Simulation summary

Compound	Symmetry	Functional	Remark	Formation energy [eV per atom]	measured
AuIn2	Fm-3m	DFT (PBEsol)	-	-0.25	formation enthalpy -18 kcal/mol (298.15 K)
Sn₂ZnO₃	P-3m1, trigonal	DFT (PBE)	doubtful: it includes the strain energy of another functional's geometry	-0.82	-